Computed values

## K(UO2)2(C2O4)2(OH)·2H2O (P21/m)
r²SCAN+U results
E_form: -1.87 eV/atom

## Ca5La (P4/mmm)
DFT-r2SCAN results
daylight transmittance of a 10 nm film: 55 %
energy width ΔE of the hyperbolic window: 0.00 eV
average imaginary part of the interband relative permittivity (800–2500 nm): 31

## NaLiThS3 (P21/m)
DFT-r2SCAN results
mean atomic volume: 23.1 Å3/atom

## Hf3MnRu2 (P4/mmm)
DFT-r2SCAN results
maximum sphere-projected spin moment: 2.70 μ_B

## NiPt6Al (Fmmm)
DFT-r2SCAN results
Ni 3d PDOS per atom integrated over occupied states: 8.7
occupied Ni 3d band centre relative to E_F: -2.03 eV
Pt 5d PDOS per atom integrated over occupied states: 9.0
occupied Pt 5d band centre relative to E_F: -3.45 eV
Al 3p PDOS per atom integrated over occupied states: 2.3
occupied Al 3p band centre relative to E_F: -4.77 eV

## chalcopyrite ZnSiAs2 (I-42d)
r²SCAN+SOC results
valence-band Δ_SO: 0.28 eV
energy separation of the spin-split valence bands: 4 meV
linear spin-splitting coefficient for holes: 0.23 eV Å
conduction-band spin splitting Δ_c: 0.00 meV

## K2BiSi3O9 (R3)
DFT-r2SCAN results
K 3p PDOS per atom integrated over occupied states: 6.0
K 3p-band center vs. VBM (occupied states): -12.36 eV
Bi 6s PDOS per atom integrated over occupied states: 1.4
Bi 6s-band center vs. VBM (occupied states): -8.75 eV
Bi 6p PDOS per atom integrated over occupied states: 1.2
Bi 6p-band center vs. VBM (occupied states): -5.11 eV

## Fe5Pt6Al (Cmmm)
DFT-r2SCAN results
density: 14.6 g cm⁻³

## K2PtIn2O6 (C2/m)
DFT-r2SCAN results
average volume of potassium atoms by Bader partitioning: 18.9 Å^3
average volume of platinum atoms by Bader partitioning: 13.1 Å^3
average volume of indium atoms by Bader partitioning: 12.3 Å^3
average volume of oxygen atoms by Bader partitioning: 14.5 Å^3

## MnNiRhIn (F-43m)
DFT-r2SCAN results
Mn–Ni nearest-neighbor distance: 2.67 Å
Mn–Rh nearest-neighbor distance: 2.67 Å
Ni–In nearest-neighbor distance: 2.67 Å

## MgPd2Pt5 (I4/mmm)
DFT-r2SCAN results
L* value: 88
colour parameter a*: 0.00
colour coordinate b*: 4
C*_ab: 4

## WCrP (Pnma)
DFT-r2SCAN results
W 5d partial density of states at the Fermi level per eV per W atom: 0.67
Cr 3d partial density of states at the Fermi level per eV per Cr atom: 0.82
P 3p partial density of states at the Fermi level per eV per P atom: 0.082

## La2PtAg (P4/mmm)
DFT-r2SCAN results
La 5d partial density of states at the Fermi level per eV per La atom: 1.24
La 4f partial density of states at the Fermi level per eV per La atom: 0.15
Pt 5d partial density of states at the Fermi level per eV per Pt atom: 0.28
Ag 4d partial density of states at the Fermi level per eV per Ag atom: 0.082

## Ba2IrAu (P21/m)
DFT-r2SCAN results
Ba 5d partial density of states at the Fermi level per eV per Ba atom: 0.67
Ir 5d partial density of states at the Fermi level per eV per Ir atom: 0.62
Au 5d partial density of states at the Fermi level per eV per Au atom: 0.031

## Rh2AuZn9 (P4/mmm)
DFT-r2SCAN results
real part of the dielectric constant at a wavelength of 633 nm: -8.7
imaginary permittivity ε″ at 633 nm: 12

## Ag2HgGeTe2S2 (Fmm2)
r²SCAN+rVV10 results
EFG V_zz (Te): -51.3 ×10²¹ V/m²
η_Q(Te): 0.72
EFG V_zz (S): 12.1 ×10²¹ V/m²
η_Q(S): 0.04
abs(C_Q) for S: 20.4 MHz
highest-frequency S NQR line: 10.2 MHz

## Sr2RhTaO6 (Fm-3m)
DFT-r2SCAN results
EFG V_zz (Sr): 0.00 ×10²¹ V/m²
EFG V_zz (Rh): 0.00 ×10²¹ V/m²
EFG V_zz (Ta): 0.00 ×10²¹ V/m²
EFG V_zz (O): 7.06 ×10²¹ V/m²
η_Q(O): 0.00
abs(C_Q) for O: 4.37 MHz

## melilite-type Sr2ZnGe2OS6
DFT-r2SCAN results
EFG V_zz (Sr): 2.18 ×10²¹ V/m²
η_Q(Sr): 0.98
abs(C_Q) for Sr: 16.1 MHz
highest-frequency Sr NQR line: 2.46 MHz
EFG V_zz (Zn): -0.95 ×10²¹ V/m²
η_Q(Zn): 0.00

## Zn2(BO3)Br (R-3c)
DFT-r2SCAN results
average volume of zinc atoms by Bader partitioning: 11.6 Å^3
average volume of boron atoms by Bader partitioning: 1.7 Å^3
average volume of oxygen atoms by Bader partitioning: 16.6 Å^3
average volume of bromine atoms by Bader partitioning: 43.0 Å^3

## Sc2PdPtGa4 (Amm2)
DFT-r2SCAN results
mean atomic volume: 16.8 Å3/atom

## C13H28N2O13 (P1)
r²SCAN+rVV10 results
11 component of the elastic stiffness tensor in Voigt notation: 30.3 GPa
12 component of the elastic stiffness tensor in Voigt notation: 18.9 GPa
13 component of the elastic stiffness tensor in Voigt notation: 12.0 GPa
22 component of the elastic stiffness tensor in Voigt notation: 56.6 GPa
23 component of the elastic stiffness tensor in Voigt notation: 7.6 GPa
33 component of the elastic stiffness tensor in Voigt notation: 44.4 GPa

## ZnS2O6F2 (P-3)
r²SCAN+rVV10 results
EFG V_zz (Zn): -0.38 ×10²¹ V/m²
η_Q(Zn): 0.00
abs(C_Q) for Zn: 1.13 MHz
highest-frequency Zn NQR line: 0.340 MHz
EFG V_zz (S): 7.88 ×10²¹ V/m²
η_Q(S): 0.00

## Ba11Cd6Sb12 (C2/m)
r²SCAN+rVV10 results
energy above hull (E_hull): 0.0 meV/atom
cohesive energy of the solid: 3.32 eV/atom
density: 5.78 g cm⁻³
energy of formation including the spin-orbit interaction: -1.045 eV/atom

## Nb3SeI3Cl4 (P3m1)
DFT-HSE06 results
theoretical energy band gap: 1.60 eV

## MgZn2Al (P4/mmm)
DFT-r2SCAN results
unscreened plasma frequency: 9.32 eV
√⟨v_F²⟩: 13.6 ×10⁵ m/s
ρλ: 7.92 ×10⁻¹⁶ Ω m²
minimum unscreened plasma frequency: 9.07 eV
ω_p,max: 9.79 eV
ρλ product along the best axis: 7.27 ×10⁻¹⁶ Ω m²

## AgScF4 (P21/c)
DFT-r2SCAN results
mean net atomic charge of Ag from Bader analysis: 0.81 e
mean net atomic charge of Sc from Bader analysis: 2.26 e
mean net atomic charge of F from Bader analysis: -0.77 e

## SrAu2Sn2 (I4/mmm)
DFT-r2SCAN results
imaginary part of the interband dielectric function at 3 eV: 14
imaginary part of the interband dielectric function at 5 eV: 5.5

## Mn5NiRh4 (P4/mmm)
DFT-r2SCAN results
DOS at E_F: 0.65 per eV per atom

## EuIn2As2 (P63/mmc)
r²SCAN+rVV10 results
abs(C_Q) for In: 189 MHz
highest-frequency In NQR line: 31.5 MHz
EFG V_zz (As): -6.54 ×10²¹ V/m²
η_Q(As): 0.00
abs(C_Q) for As: 49.2 MHz
highest-frequency As NQR line: 24.6 MHz

## Ni2PdTe4 (Fd-3m)
DFT-r2SCAN results
shear modulus of elasticity: 23.9 GPa
Young's modulus: 65.3 GPa
Poisson's ratio: 0.37
density: 7.58 g cm⁻³
inverse volume compressibility: 81.3 GPa
universal elastic anisotropy (A_U): 0.10

## YRhBi2 (I4/mmm)
r²SCAN+rVV10 results
imaginary part of the interband dielectric function at 3 eV: 12
imaginary part of the interband dielectric function at 5 eV: 7.0

## Mg2In2Se5 (P-3m1)
r²SCAN+SOC results
energy separation of the spin-split valence bands: 0.00 meV
linear spin-splitting coefficient for holes: 0.00 eV Å
conduction-band spin splitting Δ_c: 0.00 meV
conduction-band spin-splitting coefficient α: 0.00 eV Å